Simulation summary

[hybrid DFT (HSE06)] trigonal Ba₃Sr₂Nb₄O₁₅ [#156]: formation energy per atom = -3.1 eV/atom
[DFT (r2SCAN)] Ta5W4Ni [P4/mmm]: formation energy per atom = -0.1 eV/atom
[OFR2] Cu3PSe4 [Pmn21]: formation energy per atom = -0.2 eV/atom
[r2SCAN+D3(BJ)] tetragonal magnesium indium selenide (MgIn₂Se₄) [#111]: formation energy per atom = -0.9 eV/atom
[r2SCAN+SOC] rhombohedral BaTiP₂ [#166]: formation energy per atom = -1.1 eV/atom
[PET-OMat-S+D3(BJ) (machine-learned potential)] chalcopyrite AGS: formation energy per atom = -0.6 eV/atom [observed: formation enthalpy = -302.8 kJ/mol (298 K, EMF)]
[DFT-PBEsol] orthorhombic Pd₆AlBi [#38]: formation energy per atom = -0.5 eV/atom
[optB88-vdW] orthorhombic In₅MnPt₆ [#71] (remark: doubtful: it includes the strain energy of another functional's geometry): formation energy per atom = -0.3 eV/atom
[MS0] rhombohedral ScTi₂NiO₆ [#146] (remark: doubtful: it includes the strain energy of another functional's geometry): formation energy per atom = -3.0 eV/atom
[hybrid DFT (HSE06)] trigonal CaPb₂Te₃ [#164]: formation energy per atom = -0.9 eV/atom
[PET-OMat-S (machine-learned potential)] tetragonal V₆Ga₂C [#123]: formation energy per atom = -0.3 eV/atom
[rVV10] Hf2SnV2S10 [P-3m1]: formation energy per atom = -1.1 eV/atom
[DFT (r2SCAN)] orthorhombic Nb₂Rh₃ [#71]: formation energy per atom = -0.5 eV/atom
[vdW-DF-cx] trigonal ZrNbGaC [#156] (remark: doubtful: it includes the strain energy of another functional's geometry): formation energy per atom = -0.7 eV/atom
[DFT-PBEsol] rhombohedral SnB₂TiO₆ [#148]: formation energy per atom = -2.4 eV/atom
[DFT (r2SCAN)] cubic MnRhCoGe [#216]: formation energy per atom = -0.4 eV/atom
[r2SCAN+D3(BJ)] monoclinic SnPt₂Se₆ [#12]: formation energy per atom = -0.5 eV/atom
[rev-vdW-DF2] Li2Al2Se3Te [Pm]: formation energy per atom = -0.8 eV/atom
[DFT-PBEsol] rhombohedral Rb₅CuBiSb [#160]: formation energy per atom = -0.3 eV/atom
[DFT-PBEsol] LiLuNiSn [F-43m]: formation energy per atom = -0.6 eV/atom
[DFT-PBEsol] orthorhombic Ca₄La₄Sb₃As [#38]: formation energy per atom = -0.9 eV/atom
[PET-OMat-S (machine-learned potential)] tetragonal Ni₉ZnSi₂ [#123]: formation energy per atom = -0.3 eV/atom
[DFT (LDA)] cubic IrAg [#221]: formation energy per atom = 0.8 eV/atom
[DFT-PBEsol] AgBiTe2 [I-42d]: formation energy per atom = 0.0 eV/atom